r²SCAN gives In3Mg2 (P4/m) a shear modulus of 12 GPa and a Young's modulus of 34 GPa. r²SCAN predicts that Sr4MnO5 (Cmcm) has a magnetic moment of 0.00 μB/atom. GGA-PBE gives AlCoY2O6 (P21/c) a density of 5.71 g/cm³, an energy above competing phases of 27 meV/atom and a cohesive energy of 6.34 eV/atom. r²SCAN+rVV10 predicts that Ag3Cs3C16Cl6 (Pm) has a bulk modulus of 62 GPa.